Simulation summary

vacuum-separated Hf0.5Zr0.5O2 (101) slab containing 8 cation layers and constructed from the monoclinic structure (space group P21/c), alternating Hf/Zr layers, coverage of 3 H2O per 41 Å² surface cell on each side by r2SCAN+rVV10 (remark: not checked against measurements; sensitive to the arrangement of H; the k-mesh can miss a band edge) → electron affinity from the bulk CBM, averaged over both surfaces 1.84 eV